First-principles data

At the DFT (PBEsol) level, polar orthorhombic (Pca21) ZrO2 with Eu on 12.5% of the cation sites and compensating vacancies on 3.12% of the O sites (stress-free, one quasi-random Zr28Eu4O62 cell, single domain, axis 1 the long one and 3 along the polarization as counted from fluorite) (remark: not checked against measurements; a more distorted form of the stress-free polar phase is lower; functionals disagree widely) shows an e33 of -1.03 C m⁻². At the HSE06 hybrid DFT level, ZnO (wurtzite), Co content 4.17% of cation sites (zero stress, single Zn$_{46}$Co$_2$O$_{48}$ SQS, monodomain state) (remark: not checked against measurements) shows an e33 of 1.15 C m⁻², an e31 of -0.56 C m⁻², an e15 of -0.43 C m⁻² and an effective piezoelectric stress coefficient e$_{31}$,f of a clamped film of -1.11 C m⁻². According to HSE06 hybrid DFT, polar orthorhombic (Pca21) HfO2 with Eu on 18.8% of the cation sites and compensating vacancies on 4.69% of the O sites (stress-free, one quasi-random Hf26Eu6O61 cell, single domain, axis 1 the long one and 3 along the polarization as counted from fluorite) (remark: not checked against measurements; the polar phase is strongly distorted; a more distorted form of the stress-free polar phase is lower; functionals disagree widely) has an e33 of -0.99 C m⁻². According to DFT-LDA, Y-doped polar orthorhombic HfO$_2$ (Pca2₁) with Y on 6.25% of cation sites, compensating vacancies on 1.56% of O sites, and the dopants filling adjacent cation planes normal to b in turn (zero stress, Hf$_{30}$Y$_2$O$_{63}$ supercell, single domain, axis 1 ∥ long axis, axis 3 ∥ P (fluorite reference)) (remark: not checked against measurements) has an e33 of -1.59 C m⁻², an e31 of -1.18 C m⁻², an e32 of -1.42 C m⁻², an e15 of -0.14 C m⁻² and an e24 of 0.67 C m⁻². According to r2SCAN meta-GGA, wurtzite GaN co-doped with Sr (8.33% of cation sites) and Sn (8.33% of cation sites) (zero stress, single Ga$_{40}$Sr$_4$Sn$_4$N$_{48}$ SQS, monodomain state) (remark: not checked against measurements) has an e33 of 0.72 C m⁻², an e31 of -0.38 C m⁻², an e15 of -0.33 C m⁻² and an effective piezoelectric stress coefficient e$_{31}$,f of a clamped film of -0.61 C m⁻². At the DFT-LDA level, wurtzite Zn0.67Mg0.33O with Be on 4.17% of the cation sites (stress-free, one quasi-random Zn30Mg16Be2O48 cell, single domain) (remark: not checked against measurements) shows an e33 of 1.44 C m⁻², an e31 of -0.67 C m⁻², an e15 of -0.49 C m⁻² and an effective piezoelectric stress coefficient e$_{31}$,f of a clamped film of -1.45 C m⁻². According to DFT-LDA, polar orthorhombic (Pca21) HfO2 with Y on 6.25% of the cation sites and Mo on 3.12% of the cation sites (stress-free, one quasi-random Hf29Y2MoO64 cell, single domain, axis 1 the long one and 3 along the polarization as counted from fluorite) (remark: not checked against measurements) has an e33 of -1.53 C m⁻², an e31 of -1.44 C m⁻², an e32 of -1.44 C m⁻², an e15 of -0.16 C m⁻² and an e24 of 0.75 C m⁻². At the r2SCAN meta-GGA level, wurtzite Al0.67Sc0.33N with As on 8.33% of the anion sites (stress-free, one quasi-random Al32Sc16N44As4 cell, single domain) (remark: not checked against measurements) shows an e33 of 1.62 C m⁻², an e31 of -0.53 C m⁻², an e15 of -0.23 C m⁻² and an effective piezoelectric stress coefficient e$_{31}$,f of a clamped film of -1.23 C m⁻². According to r2SCAN+rVV10, polar o-ZrO$_2$ co-doped on the cation sublattice with Ge (6.25%) and Ti (6.25%) (fully relaxed (zero stress), one Zr$_{28}$Ge$_2$Ti$_2$O$_{64}$ SQS realization, single ferroelectric domain, Voigt axes 1 ∥ long lattice vector and 3 ∥ P counted from fluorite) (remark: not checked against measurements; the polar phase is strongly distorted) has an e33 of -2.23 C m⁻², an e31 of -1.67 C m⁻², an e32 of -1.85 C m⁻², an e15 of -0.27 C m⁻² and an e24 of 1.08 C m⁻². At the DFT-LDA level, polar orthorhombic HfO$_2$ doped with 3.12% Ca (cation-site basis) with both compensating (1.56%) and uncompensated (1.56%) vacancies on the O sites (fully relaxed (zero stress), one Hf$_{31}$CaO$_{62}$ SQS realization, single ferroelectric domain, Voigt axes 1 ∥ long lattice vector and 3 ∥ P counted from fluorite) (remark: not checked against measurements) shows an e33 of -1.47 C m⁻², an e31 of -0.96 C m⁻², an e32 of -1.28 C m⁻², an e15 of -0.10 C m⁻² and an e24 of 0.71 C m⁻². At the HSE06 hybrid DFT level, wurtzite AlN with Ga on 4.17% of the cation sites and Gd on 4.17% of the cation sites (stress-free, one quasi-random Al44Ga2Gd2N48 cell, single domain) (remark: not checked against measurements) shows an e33 of 1.52 C m⁻², an e31 of -0.60 C m⁻², an e15 of -0.35 C m⁻² and an effective piezoelectric stress coefficient e$_{31}$,f of a clamped film of -1.08 C m⁻². At the HSE06 hybrid DFT level, polar orthorhombic (Pca21) ZrO$_2$ with C on 3.12% of the anion sites and compensating vacancies on 3.12% of the O sites (zero stress, Zr$_{32}$C$_2$O$_{60}$ supercell, single domain, axis 1 ∥ long axis, axis 3 ∥ P (fluorite reference)) (remark: not checked against measurements) shows an e33 of -0.64 C m⁻², an e31 of -1.07 C m⁻², an e32 of -1.19 C m⁻², an e15 of -0.10 C m⁻² and an e24 of 0.81 C m⁻². At the HSE06 hybrid DFT level, w-Zn$_{0.67}$Mg$_{0.33}$O with 8.33% Sc and 4.17% compensating vacancies on the cation sublattice (zero stress, single Zn$_{26}$Mg$_{16}$Sc$_4$O$_{48}$ SQS, monodomain state) (remark: not checked against measurements; functionals disagree widely) shows an e33 of 1.92 C m⁻². According to r2SCAN meta-GGA, polar orthorhombic (Pca21) ZrO2 with Mg on 6.25% of the cation sites and Nb on 12.5% of the cation sites (stress-free, one quasi-random Zr26Nb4Mg2O64 cell, single domain, axis 1 the long one and 3 along the polarization as counted from fluorite) (remark: not checked against measurements) has an e33 of -1.70 C m⁻², an e31 of -2.92 C m⁻², an e32 of -2.21 C m⁻², an e15 of -0.40 C m⁻² and an e24 of 0.79 C m⁻². According to DFT (PBEsol), polar o-Hf$_{0.5}$Zr$_{0.5}$O$_2$ co-doped on the cation sublattice with Ge (6.25%) and Ce (6.25%) (fully relaxed (zero stress), one Hf$_{14}$Zr$_{14}$Ge$_2$Ce$_2$O$_{64}$ SQS realization, single ferroelectric domain, Voigt axes 1 ∥ long lattice vector and 3 ∥ P counted from fluorite) (remark: not checked against measurements) has an e33 of -1.80 C m⁻², an e31 of -1.86 C m⁻², an e32 of -1.75 C m⁻², an e15 of -0.31 C m⁻² and an e24 of 0.98 C m⁻². At the HSE06 hybrid DFT level, w-ZnO with 4.17% Ce and 4.17% compensating vacancies on the cation sublattice (zero stress, single Zn$_{44}$Ce$_2$O$_{48}$ SQS, monodomain state) (remark: not checked against measurements) shows an e33 of 0.91 C m⁻², an e31 of -0.66 C m⁻², an e15 of -0.50 C m⁻² and an effective piezoelectric stress coefficient e$_{31}$,f of a clamped film of -1.07 C m⁻². According to DFT (PBEsol), vacancy-compensated Y-doped Pca2₁ HfO$_2$, Y on 12.5% of cation sites and vacancies on 3.12% of O sites (coherently strained (001) film, +2% biaxial, disorder represented by one Hf$_{28}$Y$_4$O$_{62}$ quasirandom cell, single ferroelectric domain, 1-axis long, 3-axis parallel to the fluorite-referenced polarization) (remark: not checked against measurements) has an e33 of -1.81 C m⁻², an e31 of -2.62 C m⁻², an e32 of -1.73 C m⁻², an e15 of -0.43 C m⁻² and an e24 of 0.42 C m⁻². At the DFT-LDA level, vacancy-compensated Nd-doped Pca2₁ ZrO$_2$, Nd on 6.25% of cation sites and vacancies on 1.56% of O sites (coherently strained (111) film, -2% biaxial, disorder represented by one Zr$_{30}$Nd$_2$O$_{63}$ quasirandom cell, single ferroelectric domain, 1-axis long, 3-axis parallel to the fluorite-referenced polarization) (remark: not checked against measurements; functionals disagree widely) shows an e33 of 0.42 C m⁻². At the r2SCAN+rVV10 level, vacancy-compensated Ga-doped Pca2₁ Hf$_{0.25}$Zr$_{0.75}$O$_2$, Ga on 12.5% of cation sites and vacancies on 3.12% of O sites (fully relaxed (zero stress), one Zr$_{21}$Hf$_7$Ga$_4$O$_{62}$ SQS realization, single ferroelectric domain, Voigt axes 1 ∥ long lattice vector and 3 ∥ P counted from fluorite) (remark: not checked against measurements; the polar phase is strongly distorted) shows an e33 of -1.43 C m⁻², an e31 of -0.91 C m⁻², an e32 of -1.97 C m⁻², an e15 of -0.09 C m⁻² and an e24 of 0.93 C m⁻².